First-principles data

Task: estimate the PBEsol result for monoclinic CoNiGeSi (Pm) (+2.25% shear strain between [001] and [010]).
Answer: electronic DOS in a window of about ±0.2 eV centered on the Fermi energy 0.379 states/eV per atom, energy difference ΔE with respect to the unstrained lattice 2.027 meV/atom and shear stress σ_s 2.361 GPa

Task: estimate the r2SCAN result for tetragonal ordered Hf₀.₇₅Ti₀.₂₅O₂ (I4̄2m) (-1.2% uniaxial strain along [110]).
Answer: lattice constant a 4.998 Å, c lattice constant 10.36 Å, mass density 9.134 g/cm³, average distance from each atom to its closest neighbor 1.969 Å, shortest O nearest-neighbour distance 1.846 Å and maximum first-shell bond length around oxygen 2.222 Å

Task: estimate the LAK result for CoPtAl2 (P4/mmm).
Answer: net magnetic moment μ 0.24 μB/atom

Q: What does PBE give for zinc-blende gallium arsenide?
A: The lattice constant a is 5.748 Å, the mass density is 5.060 g/cm³, the average distance from each atom to its closest neighbor is 2.489 Å, the shortest Ga nearest-neighbour distance is 2.489 Å and the maximum first-shell bond length around gallium is 2.489 Å.
Experimentally, it has a = 5.653 Å (300 K, bulk) and a density of 5318 kg/m³ (sphalerite).

Q: What does revPBE give for AgIn (P3m1) (+1.6% uniaxial strain along [0001])?
A: The mean magnitude of the group velocity on the Fermi surface is 9.335 10⁵ m/s.

Q: What does LDA give for tetragonal Al₂BiSe₄ (P4/nnc) (on the lattice of Ga2BiSe4)?
A: The hole eff. mass (directional harmonic avg.) is 0.683 m_0.

Task: estimate the r2SCAN result for monoclinic ordered Hf₀.₅Ti₀.₅O₂ (Pc) (-0.75% uniaxial strain along [001]).
Answer: maximum first-shell bond length around hafnium 2.366 Å and mean ε_trans 0.199 %

Q: What does HSE06 give for Ba2SrTi3O9 (P4/mmm) (+1% uniaxial strain along [001], other dimensions held)?
A: The computed band gap is 3.10 eV.